First-principles data

r2SCAN with HSE06 band edges run on Y2In on c-BN(110) (remark: this method failed its lab check) finished: electron Schottky barrier = 3.11 eV, hole Schottky barrier = 2.67 eV
r2SCAN with HSE06 band edges run on boron arsenide (001) contacted by AuIn2 (remark: this method failed its lab check) finished: electron Schottky barrier = 1.34 eV, hole Schottky barrier = 0.43 eV